First-principles data

| crystal | space group | system | functional | cell volume per atom [Å³ per atom] |
|---|---|---|---|---|
| Ba$_{2}$O$_{6}$SnZr | #123 | external pressure of 8 GPa | PBE | 14.4 |